compound & case & method & mean electron effective mass [m_e] \\
\hline
BiSb3Te6 & two-dimensional structure, +3% biaxial strain in its plane & GLLB-SC & 0.11 \\